Calculated properties

Crystal  Space group  Case  Theory  Remark  Electron effective mass m* from one-shot GW along the axis of largest mass [m0]
ScGeTe₃  R3̄  start: r²SCAN, carriers: electrons  G0W0@r²SCAN  or more  50